Simulation summary

## the aqueous cleavage of the Ge-O bond of Ge(OH)3-OGe(OH)3 (a cluster model of GeO2) by HF, 1 further explicit water, etchant at 1 mol/L, an alternative to the lowest path found, associative path
LC-ωPBE-D3(BJ)/SMD//B3LYP-D4 results
remark: this method missed its lab check
Gibbs energy barrier at 25 °C (largest rise from the reactants or any minimum reached first): 45.7 kJ/mol

## F⁻-induced W–O bond scission in the WO3 model cluster WO2(OH)-OWO2OH in water, explicit solvation by 6 further H2O, 1 mol dm⁻³ etchant, mechanism in which the metal first coordinates the new ligand
r2SCAN-D4/SMD//B3LYP-D4 results
remark: this method missed its lab check; the metal has fewer neighbors than in many solids, so may react far more easily than its film; the metal may hold too few waters; ωB97M-V's barriers on metals are below measured ones; forms with a further bridge, which can be much lower, were left out
Gibbs energy barrier at 25 °C (largest rise from the reactants or any minimum reached first): 43.5 kJ/mol
log10 of the Eyring rate per bond in s⁻¹ (25 °C, 1 mol/L of etchant): 5.2

## Si-Si bond cleavage in SiF3-SiH2OH (a cluster model of silicon) by HF2⁻ in aqueous solution, with 3 extra explicit water molecules and 1 M etchant, via an associative route
DLPNO-CCSD(T)/CBS//B3LYP-D4 plus ωB97M-V/SMD solvation results
remark: this method missed its lab check
Gibbs energy barrier at 25 °C (largest rise from the reactants or any minimum reached first): 53.5 kJ/mol
log10 of the Eyring rate per bond in s⁻¹ (25 °C, 1 mol/L of etchant): 3.4

## water attack on cluster-modeled SiCN (SiF3-N(CH3)SiH3) with Si-N bond rupture in aqueous solution, model with 3 extra explicit waters, reacting associatively in pure water
ωB97M-V/C-PCM//B3LYP-D4 results
remark: this method missed its lab check; ωB97M-V's Si-N barriers are far below those from measured etch rates
Gibbs energy barrier at 25 °C (largest rise from the reactants or any minimum reached first): 60.4 kJ/mol
log10 of the Eyring rate per bond in s⁻¹ (25 °C, in pure water): 2.2

## SiH(SiH3)2-H + H2O2 reaction (aqueous Si-H oxidation, cluster model of Si), 1 further explicit water, etchant at 1 mol/L, an alternative to the lowest path found, one-step oxidation
PBE0-D3(BJ)/SMD//B3LYP-D4 results
remark: this method missed its lab check
Gibbs energy barrier at 25 °C (largest rise from the reactants or any minimum reached first): 147.8 kJ/mol

## aqueous Ge–O cleavage reaction between F⁻ and Ge(OH)3-OSiH3 (a molecular model of the oxide of SiGe), with 6 extra explicit water molecules and 1 M etchant, via an associative route
LC-ωPBE-D3(BJ)/SMD//B3LYP-D4 results
remark: this method missed its lab check
Gibbs energy barrier at 25 °C (largest rise from the reactants or any minimum reached first): 56.7 kJ/mol
log10 of the Eyring rate per bond in s⁻¹ (25 °C, 1 mol/L of etchant): 2.9

## the aqueous oxidation of the Si-Si bond of SiH(OSiH3)(SiH3)-SiH3 (a cluster model of silicon's native oxide) by H2SO5, 3 further explicit waters, etchant at 1 mol/L, its parts already together, an alternative to the lowest path found, one-step oxidation
ωB97M-V/C-PCM//B3LYP-D4 results
remark: this method missed its lab check
Gibbs energy barrier at 25 °C (largest rise from the reactants or any minimum reached first): 127.9 kJ/mol

## aqueous H2O2–HCl oxidation of the Ge–H bond of GeH2(SiH3)–H as a molecular model of SiGe, extra explicit H2O: 3, etchant: 1 M and preassociated, oxidation: single-step
ωB97M-V/SMD//B3LYP-D4 results
remark: this method missed its lab check; B3LYP-D4 and ωB97M-V disagree, so the saddle may be misplaced; probably too high, as this functional overestimates saddles with a long O-O bond; ωB97M-V's barriers for Ge and SiGe are far above those from measured etch rates
Gibbs energy barrier at 25 °C (largest rise from the reactants or any minimum reached first): 129.7 kJ/mol
log10 of the Eyring rate per bond in s⁻¹ (25 °C, 1 mol/L of preassociated etchant): -9.9

## aqueous cleavage of the Si-Si bond of SiH(OSiH3)(SiH3)-SiH3 (a cluster model of silicon's native oxide) by acid hydrolysis with H3O⁺, 1 M etchant, 3 more waters treated explicitly, associative channel, distinct from the lowest-lying path found
ωB97M-V/C-PCM//B3LYP-D4 results
remark: this method missed its lab check; probably too high, as the hydronium must stay beside the bond
Gibbs energy barrier at 25 °C (largest rise from the reactants or any minimum reached first): 211.5 kJ/mol

## aqueous H2O2 oxidation, with HCl participating, of the Si–Ge bond in a cluster mimicking SiGe (Si(OH)3-GeH3), +3 explicit H2O, [preassociated etchant] = 1 M, stepwise oxidation
LC-ωPBE-D3(BJ)/SMD//B3LYP-D4 results
remark: this method missed its lab check; ωB97M-V's barriers for Ge and SiGe are far above those from measured etch rates
Gibbs energy barrier at 25 °C (largest rise from the reactants or any minimum reached first): 112.2 kJ/mol
log10 of the Eyring rate per bond in s⁻¹ (25 °C, 1 mol/L of preassociated etchant): -6.9

## the aqueous cleavage of the Si-H bond of SiH(GeH3)2-H (a cluster model of SiGe) by HF with H3O⁺, 3 further explicit waters, etchant at 1 mol/L, its parts already together, direct path with no adduct
LC-ωPBE-D3(BJ)/SMD//B3LYP-D4 results
remark: this method missed its lab check
Gibbs energy barrier at 25 °C (largest rise from the reactants or any minimum reached first): 102.7 kJ/mol
log10 of the Eyring rate per bond in s⁻¹ (25 °C, 1 mol/L of preassociated etchant): -5.2

## rupture of the SiH-Si backbond by HF2⁻ in an aqueous medium at a dimer of Si(100) modeled as a Si9 cage with H termination, 1 M etchant, 3 more waters treated explicitly, associative channel, distinct from the lowest-lying path found
ωB97M-V/SMD//B3LYP-D4 results
remark: this method missed its lab check; rough, as a constrained structure stands in for a saddle
Gibbs energy barrier at 25 °C (largest rise from the reactants or any minimum reached first): 106.4 kJ/mol

## breaking of the In–O bond in the In2O3 model compound In(OH)2(H2O)-OIn(OH)2(H2O) by the HO2⁻ ion (its O–O bond remaining unbroken) under aqueous conditions, explicit solvation by 3 further H2O, 1 mol dm⁻³ etchant, mechanism in which the metal first coordinates the new ligand
PBE0-D3(BJ)/SMD//B3LYP-D4 results
remark: this method missed its lab check; the metal has fewer neighbors than in many solids, so may react far more easily than its film; the metal may hold too few waters; ωB97M-V's barriers on metals are below measured ones; forms with a further bridge, which can be much lower, were left out
Gibbs energy barrier at 25 °C (largest rise from the reactants or any minimum reached first): 33.2 kJ/mol
log10 of the Eyring rate per bond in s⁻¹ (25 °C, 1 mol/L of etchant): 7.0

## Zn(OH)(H2O)2-OSn(OH)3 + HF2⁻ reaction in water (Zn-O cleavage, cluster model of In, Ga, Zn or Sn oxide, e.g. IGZO, ITO), explicit solvation by 3 further H2O, 1 mol dm⁻³ etchant, mechanism in which the metal first coordinates the new ligand
ωB97M-V/C-PCM//B3LYP-D4 results
remark: this method missed its lab check; the metal has fewer neighbors than in many solids, so may react far more easily than its film; the metal may hold too few waters; ωB97M-V's barriers on metals are below measured ones; forms with a further bridge, which can be much lower, were left out
Gibbs energy barrier at 25 °C (largest rise from the reactants or any minimum reached first): 45.3 kJ/mol
log10 of the Eyring rate per bond in s⁻¹ (25 °C, 1 mol/L of etchant): 4.9

## HF2⁻-mediated Mo–O bond scission in the MoO3 model cluster MoO2(OH)-OMoO2OH in water, explicit solvation by 4 extra H2O, etchant conc. 1 M, alternate mechanism to the lowest found, via initial addition of the new ligand to the metal
r2SCAN-D4/SMD//B3LYP-D4 results
remark: this method missed its lab check; the metal has fewer neighbors than in many solids, so may react far more easily than its film; the metal may hold too few waters; ωB97M-V's barriers on metals are below measured ones; forms with a further bridge, which can be much lower, were left out
Gibbs energy barrier at 25 °C (largest rise from the reactants or any minimum reached first): 31.4 kJ/mol

## H3O⁺ attack on SiH(OH)2-SiH3 (a molecular model of silicon) in water with hydrolysis of the Si–Si bond, 1 M etchant, 3 more waters treated explicitly, associative channel, distinct from the lowest-lying path found
DLPNO-CCSD(T)/CBS//B3LYP-D4 plus ωB97M-V/SMD solvation results
remark: this method missed its lab check; probably too high, as the hydronium must stay beside the bond
Gibbs energy barrier at 25 °C (largest rise from the reactants or any minimum reached first): 162.3 kJ/mol